Q: What does DFT-PBEsol give for the (10-10) surface of MgYAl4 (P-3m1) (4.8 Å film)?
A: The calculated band gap is 0.00 eV.

Task: estimate the hybrid DFT (HSE06) result for the intermetallic NbNi2 (10-10) surface (P63/mmc, #194) (t_film = 4.1 Å).
Answer: work function 4.01 eV

Q: What does DFT-PBEsol give for a neutral Si interstitial in Sc3Si5 (scandium silicide) (P31m, #157) (Sc-rich case, periodic cell with 24 atoms)?
A: The formation energy is 2.83 eV.

Q: What does MS0 give for Cs6K4CuAgSb4 (P2/m, #10) (remark: doubtful: it includes the strain energy of another functional's geometry)?
A: The formation energy is -0.43 eV per atom.